DFT results

Within revPBE, Fe6As2P [P-6, #174] (remark: doubtful: it includes the strain energy of another functional's geometry) is found to have an excess enthalpy over a mechanical mixture of P-62m Fe2P and P-62m Fe2As of 4.048 meV per atom.